When a 2D form of V2CdBr6 in C2/m, monoclinic (number of layers: 2) is calculated with rVV10 (remark: not the ground state), the cleavage energy is 0.28 J/m^2.
We ran r²SCAN+D3(BJ) on a 2D form of ordered MoS1.5Se0.5 in Pmc2_1, orthorhombic (number of layers: 4) and found that its cleavage energy is 0.50 J/m^2.
We ran HSE06+D3 on a 2D form of ScBr3 in R-3, rhombohedral (number of layers: 3) (remark: doubtful: the cell may not be fully relaxed) and found that its cleavage energy is 0.15 J/m^2.
When a 2D form of ZrMo2Se4Te2 in Cm, monoclinic (number of layers: 2) is calculated with r²SCAN+D3(BJ), the cleavage energy is 0.44 J/m^2.
We ran r²SCAN+rVV10 on a 2D form of WSeTe in C2/m, monoclinic (number of layers: 4) and found that its cleavage energy is 0.35 J/m^2.
When a 2D form of Ta2CSeTe in P3m1, trigonal (1 monolayer) is calculated with r²SCAN+D3(BJ), the cleavage energy is 0.56 J/m^2.
When a sheet of PuI3 in Cmcm (1 layer) is calculated with rVV10, the cleavage energy is 0.31 J/m^2.
We ran r²SCAN+D3(BJ) on a sheet of InGa5TeSe5 in Cm (1 layer) and found that its cleavage energy is 0.25 J/m^2.
We ran rev-vdW-DF2 on a 2D form of Ge2Sb2Se5 in P-3m1, trigonal (1 monolayer) and found that its cleavage energy is 0.32 J/m^2.
We ran rVV10 on a sheet of InSb5Se4Te5 in Cm (2 layers) and found that its cleavage energy is 0.40 J/m^2.
When a 2D form of PtPd2Te3Se3 in R3, rhombohedral (number of layers: 2) is calculated with r²SCAN+rVV10, the cleavage energy is 0.67 J/m^2.
When a 2D form of 1T-TiS2 (number of layers: 3) is calculated with rev-vdW-DF2, the cleavage energy is 0.40 J/m^2.
When a 2D form of Ge2Te3 in R-3m, rhombohedral (number of layers: 2) is calculated with rev-vdW-DF2, the cleavage energy is 0.45 J/m^2.
When a sheet of Na2PdCl6 in R-3 (2 layers) is calculated with r²SCAN+D3(BJ), the cleavage energy is 0.25 J/m^2.
We ran r²SCAN+D3(BJ) on a 2D form of WSTe in R3m, rhombohedral (number of layers: 4) and found that its cleavage energy is 0.49 J/m^2.
When a 2D form of Co3NiO8 in R-3m, rhombohedral (1 monolayer) is calculated with r²SCAN+rVV10, the cleavage energy is 0.40 J/m^2.
When a 2D form of NbTe2 in P6_3/mmc, hexagonal (1 monolayer) is calculated with rVV10, the cleavage energy is 0.56 J/m^2.
We ran SevenNet-l3i5+D3(BJ) (machine-learned potential) on a 2D form of ZrP2O6F2 in P-3m1, trigonal (number of layers: 2) and found that its cleavage energy is 0.30 J/m^2.
When a sheet of MnCoO4 in C2/m (1 layer) is calculated with rVV10, the cleavage energy is 0.57 J/m^2.
We ran SevenNet-l3i5+D3(BJ) (machine-learned potential) on a 2D form of AcSbOSe2 in P4/nmm, tetragonal (1 monolayer) and found that its cleavage energy is 0.75 J/m^2.
When a 2D form of NiTa2S6 in C2/m, monoclinic (1 monolayer) is calculated with rVV10, the cleavage energy is 0.42 J/m^2.
We ran r²SCAN+D3(BJ)+SOC on a sheet of TaSn3S2Se6 in P2/m (2 layers) and found that its cleavage energy is 0.32 J/m^2.
When a 2D form of HfZrS2Se2 in C2/m, monoclinic (1 monolayer) is calculated with r²SCAN+rVV10, the cleavage energy is 0.29 J/m^2.
We ran HSE06+D3 on a sheet of Li2TeCl6 in P-31m (2 layers) and found that its cleavage energy is 0.14 J/m^2.
We ran PET-OMAD-S+D3(BJ) (machine-learned potential) on a 2D form of InAlSe3 in R3m, rhombohedral (number of layers: 2) and found that its cleavage energy is 0.62 J/m^2.
When a 2D form of ZnSbI in Cmcm, orthorhombic (1 monolayer) is calculated with r²SCAN+D3(BJ), the cleavage energy is 0.21 J/m^2.
We ran rVV10 on a sheet of HfSbSe4 in C2/m (2 layers) and found that its cleavage energy is 0.41 J/m^2.
We ran PBEsol+D3 on a 2D form of LuInI6 in C2, monoclinic (number of layers: 2) and found that its cleavage energy is 0.25 J/m^2.
We ran SevenNet-0+D3(BJ) (machine-learned potential) on a sheet of Sc2BiSbTe6 in Pm (2 layers) and found that its cleavage energy is 0.46 J/m^2.
When a 2D form of ThOHCl in R-3m, rhombohedral (number of layers: 2) is calculated with r²SCAN+D3(BJ), the cleavage energy is 0.24 J/m^2.
When a 2D form of HfTe5 in Cm, monoclinic (1 monolayer) is calculated with DFT-LDA, the cleavage energy is 0.19 J/m^2.
We ran rVV10 on a 2D form of FePd2O6 in P-31m, trigonal (number of layers: 3) (remark: doubtful) and found that its cleavage energy is 0.51 J/m^2.